Calculated properties

When gaseous PdCp(NH2) (name: amido(cyclopentadienyl)palladium) is calculated with binary-encounter-Bethe (BEB) theory on G0W0 levels//ωB97X-D3(BJ) (remark: not checked against measurements), the 8 eV total electron ionisation (EI) cross-section is 0.0893 Å², the 10 eV total electron ionisation (EI) cross-section is 0.944 Å², the 12 eV total electron ionisation (EI) cross-section is 2.39 Å², the 15 eV total electron ionisation (EI) cross-section is 4.97 Å², the 20 eV total electron ionisation (EI) cross-section is 9.56 Å² and the 30 eV total electron ionisation (EI) cross-section is 16.0 Å².
We ran r²SCAN ΔSCF on r²SCAN+rVV10 geometries on a C atom (bonded to 3 H and N; C-N 1.46 Å) of intact adsorbed Zr(NMe2)4 on pristine (-111) facet of m-HfO2 (surface coverage 0.76 nm⁻²) (remark: not checked against measurements) and found that its C 1s core-level binding-energy shift relative to C bonded to 3 H and N in gaseous Zr(NMe2)4, averaged over 8 such atoms is -0.03 eV, its initial-state part of the C 1s shift (relative to C bonded to 3 H and N in gaseous Zr(NMe2)4, a mean over 8 such atoms) is 1.34 eV and its C 1s CLS, final-state part, vs. C bonded to 3 H and N in Zr(NMe2)4(g), 8-atom average of such atoms is -1.37 eV.
We ran r²SCAN+rVV10 on a neutral Se atom on P's site in clean GaP(110) (1.25 nm² cell) (remark: this method missed its lab check; may include the trapping of the dopant's carrier) and found that its segregation energy from the 6th layer to the outermost layer, negative when segregation is favoured is -1.08 eV, its segregation energy, 6th atomic layer → 2nd atomic layer (negative = favourable) is -0.36 eV, its segregation energy from the 6th to the 3rd atomic layer, negative if favorable is -0.35 eV and its ΔE_seg (L6 → L4), <0 favourable is -0.24 eV.
When the second transition state in the aqueous cleavage of the Ge-Ge bond of GeH2(GeH3)-GeH3 (a cluster model of germanium) by HF2⁻ (6 further explicit waters, etchant at 1 mol/L, direct path with no adduct; at this point: H transfer) is calculated with B3LYP-D4/C-PCM, the r(Ge–Ge_leaving) is 3.671 Å and the imaginary frequency magnitude is 1182 1/cm.
We ran HISS on an As vacancy near the interface of pseudomorphic In0.5Ga0.5As on InP(001) (9.6 Å into the In0.5Ga0.5As from interface 2, at a site bonded to 2 Ga + 2 In, Fermi level at the VBM of In0.5Ga0.5As, against grey As) (remark: one site in one model; not checked against measurements) and found that its ΔEf, charge state +3 is 2.51 eV, its ΔEf, charge state +2 is 2.70 eV, its ΔEf, charge state +1 is 2.33 eV, its ΔEf, charge state 0 is 3.33 eV and its ΔEf, charge state -2 is 5.69 eV.
When a near-interface O vacancy in a-SiO2/β-Ga2O3(-201) (β-Ga2O3 side of interface 1, 1.0 Å deep, site bound to 3 Ga atoms) is calculated with HSE06 hybrid DFT (remark: one site in one model; a metastable level; this method missed its lab check; includes rebonding), the vertical level above valence band of β-Ga2O3 (charge +2 to +1) is 4.39 eV, the E_relax after vertical transition (+2 → +1) is 1.76 eV, the vertical level above valence band of β-Ga2O3 (charge +1 to +2) is 0.60 eV, the E_relax after vertical transition (+1 → +2) is 2.03 eV and the configuration coordinate displacement ΔQ for the +2/+1 transition is 12.1 amu^½ Å.
We ran HSE06 hybrid DFT on Ga on the Sn site with a neighbouring S vacancy in a free-standing 1T-SnS2 monolayer (remark: such sites, shapes and spins missed their lab check) and found that its total spin magnetisation (q = +2) is 1 μB, its shortest Ga–S bond length, charge state +2 is 2.27 Å, its Ga Bader charge, charge state +2 is 1.35 e, its total spin magnetisation (q = +1) is 0.0 μB, its shortest Ga–S bond length, charge state +1 is 2.30 Å and its Ga Bader charge, charge state +1 is 1.38 e.
We ran RPBE on diffusion of the N self-interstitial along the (10-11) twin boundary in WC-type TaN (remark: not checked against measurements) and found that its activation energy for migration along [1-210] is 2.24 eV, its activation energy for migration along [10-1-2] is 2.65 eV, its migration barrier along the easiest direction, referenced to bulk is -0.18 eV and its migration barrier in the easiest direction minus the bulk's, plus the segregation energy is -3.75 eV.